Simulation summary

An In atom (neighbours O at 2.08, 2.12, 2.21 and 2.23 Å; nearest metal Zn at 2.84 Å; 1.8 Å from the defect) with the most spin in its sphere at an O vacancy (charge +1; the missing O was bonded to 3 In and 1 Zn; nearest metals In at 1.8 Å, Zn at 1.9 Å, In at 2.5 Å, In at 2.6 Å and Ga at 3.5 Å) in InGaZnO4 with an amorphous structure was studied in r²SCAN (remark: not checked against measurements; a learned potential made the glass; this method's Ga and In couplings were 30 to 70% too small in two measured radicals; the isotropic part lacks core polarization; this form is never the stable one in HSE06), where its a_iso(¹¹⁵In) equals 2962 MHz, its principal value of A(¹¹⁵In) with the smallest magnitude equals 2864 MHz, its ¹¹⁵In hyperfine coupling tensor principal component (intermediate in magnitude) equals 2867 MHz and its largest-magnitude principal value of the ¹¹⁵In hyperfine tensor equals 3155 MHz.